| Formula | Symmetry | Case | Method | Remark | Result |
|---|---|---|---|---|---|
| In₂SnGeP₄ | Fmm2 | In_Sn⁰ center, 32-atom host supercell | DFT-r2SCAN | - | density of states within about 0.4 eV of the Fermi energy 0.142 states/eV per atom |
| Rh₅Mg₂B₄ | Fmmm | - | LDA (VWN) | - | density of states within about 0.4 eV of the Fermi energy 0.313 states/eV per atom |
| TiCoGe | Pnma | - | DFT-PBEsol | - | density of states within about 0.4 eV of the Fermi energy 0.769 states/eV per atom |
| AlHf₃CN | P-3m1 | - | BEEF-vdW | - | density of states within about 0.4 eV of the Fermi energy 0.345 states/eV per atom |
| Sn2GeTe4 | C2/m | - | DFT-HSE06 | - | density of states within about 0.4 eV of the Fermi energy 0.328 states/eV per atom |
| Pd₆MnCr | P4/mmm | Sb_Cr center, 1 of 4 replaced | DFT-PBEsol | - | density of states within about 0.4 eV of the Fermi energy 1.055 states/eV per atom; degree of spin polarisation around E_F 34.19 %; net spin magnetization integrated over the cell 24.95 μB; maximum site-projected spin moment 3.910 μB |
| AlCu₂S₃ | Cc | Pb_Al center, 1 of 6 replaced | DFT-r2SCAN | - | density of states within about 0.4 eV of the Fermi energy 0.476 states/eV per atom |
| Pt₂LaMg₂ | I4/mmm | Au_Pt center, 1 of 10 replaced | r2SCAN+rVV10 | - | density of states within about 0.4 eV of the Fermi energy 0.456 states/eV per atom |
| Sn₃Ca₅H | Fmmm | V_H⁰ center, 36-atom host supercell | r2SCAN+SOC | - | density of states within about 0.4 eV of the Fermi energy 0.432 states/eV per atom |
| Co₉ThSi₂ | I4₁/amd | - | DFT-HSE06 | doubtful: it relaxed to a cell whose proportions differ from the given one's by over 8% | density of states within about 0.4 eV of the Fermi energy 0.345 states/eV per atom; degree of spin polarisation around E_F 0.60 %; maximum site-projected spin moment 1.950 μB |
| RuRh5Al6 | Immm | Sn substituting for Al (next to 6 Rh and 2 Ru), 1 in 12 | HISS | doubtful | density of states within about 0.4 eV of the Fermi energy 0.145 states/eV per atom |
| Ga₄AgIr₃Sr₂ | C222 | Si_Ga center (site 3 of 3), 1 of 12 replaced | DFT-r2SCAN | - | density of states within about 0.4 eV of the Fermi energy 0.447 states/eV per atom |
| Ti₂NbHfO₈ | Pmm2 | F_O center (site 8 of 8), 1 of 16 replaced | HISS | - | density of states within about 0.4 eV of the Fermi energy 0.109 states/eV per atom |
| Cu₃Mg₂Ge | P6₃/mmc | Cd_Mg center, 1 of 12 replaced | DFT-HSE06 | - | density of states within about 0.4 eV of the Fermi energy 0.170 states/eV per atom |
| Pt₄S₃Se₃Te₂ | P1 | Ga_Pt center (next to 5 S and 1 Se), 1 of 8 replaced | rVV10 | - | density of states within about 0.4 eV of the Fermi energy 0.297 states/eV per atom |
| Bi₃Sn₃Cu₅Au | P3m1 | Sn_Cu⁰ center (site 5 of 5), 36-atom host supercell | DFT-PBEsol | - | density of states within about 0.4 eV of the Fermi energy 0.371 states/eV per atom |
| MgLaRh4 | F-43m | neutral Rh-on-La antisite, 24-atom cell | DFT-PBEsol | - | density of states within about 0.4 eV of the Fermi energy 1.019 states/eV per atom |
| iron disilicide | P4/mmm | As_Fe center, 1 of 8 replaced | OFR2 | - | density of states within about 0.4 eV of the Fermi energy 0.351 states/eV per atom; degree of spin polarisation around E_F 30.98 %; net spin magnetization integrated over the cell 3.557 μB; maximum site-projected spin moment 0.831 μB |
| Cu₁₂Sr | C2/m | V_Cu⁰ center (12-fold site), 26-atom host supercell | r2SCAN+rVV10+SOC | - | density of states within about 0.4 eV of the Fermi energy 0.323 states/eV per atom |
| Al₃Pt₂ | P-3m1 | - | r2SCAN+rVV10 | - | density of states within about 0.4 eV of the Fermi energy 0.176 states/eV per atom |
| Nb₄Ta₃CN₆ | P3m1 | As_N center (site 1 of 6), dopant: As, 4.17% | GAM | - | density of states within about 0.4 eV of the Fermi energy 0.274 states/eV per atom |
| TiPd₃La₂Ge₄ | P-4m2 | Pd_Ge⁰ center (site 1 of 3), 30-atom host supercell | DFT-r2SCAN | - | density of states within about 0.4 eV of the Fermi energy 0.496 states/eV per atom |
| SnGe₄ | Imma | - | DFT (LDA) | - | density of states within about 0.4 eV of the Fermi energy 0.070 states/eV per atom |
| Al₃FeBa | Pm-3m | - | HSE12s | - | density of states within about 0.4 eV of the Fermi energy 0.284 states/eV per atom |
| Ta2Se3S3 | Pm | - | r2SCAN+D3(BJ) | - | density of states within about 0.4 eV of the Fermi energy 0.173 states/eV per atom; mixing enthalpy with respect to P21/m TaSe₃ and P21/m TaS₃ 10.72 meV/atom |
| CuAsSe | Pnma | - | WC | - | density of states within about 0.4 eV of the Fermi energy 0.159 states/eV per atom |
| RuYP | P-62m | Ni_Ru center, 1 of 9 replaced | DFT-r2SCAN | - | density of states within about 0.4 eV of the Fermi energy 0.357 states/eV per atom |
| Ir₆Ti₆Zr₅Y | P-1 | small pair separation | vdW-DF2 | - | density of states within about 0.4 eV of the Fermi energy 0.846 states/eV per atom |
| Mg2Sc6O | Fm-3m | Mn substituting for Mg, 1 in 8 | DFT-PBEsol | - | density of states within about 0.4 eV of the Fermi energy 1.139 states/eV per atom; degree of spin polarisation around E_F -0.55 %; net spin magnetization integrated over the cell 2.133 μB; maximum site-projected spin moment 3.385 μB |
| Al₄W | P1 | Bi_W center (11-fold site), 1 of 6 replaced | WC | - | density of states within about 0.4 eV of the Fermi energy 0.316 states/eV per atom |
| tantalum disilicide | P3₂12 | Ga_Si center, 1 of 18 replaced | DFT-r2SCAN | - | density of states within about 0.4 eV of the Fermi energy 0.275 states/eV per atom |
| Bi₄S₃ | C2/m | - | rev-vdW-DF2 | - | density of states within about 0.4 eV of the Fermi energy 0.209 states/eV per atom |